First-principles data

With rev-vdW-DF2, we obtain for the surface reaction CHCHCHCHCCHC_ads → CHCCHCHCCHC_ads + H_ads on single-crystal Ru(10-11) (remark: not checked against measurements) a ΔrE for separately adsorbed species of -0.41 eV.

With rev-vdW-DF2//r2SCAN+rVV10, we obtain for the reaction [CHO2]* + MoCl5 → Cl* + [CHO2]MoCl4* at a full inhibitor layer of HCOOH (bound by HCOOH → CHO2* + ½ H2; 7.2 per nm²) on pristine Mo(110) (simulation cell cross-section 1.54 nm²) (remark: not checked against measurements) an energy of the adsorbed products relative to the separated reactants of -0.70 eV.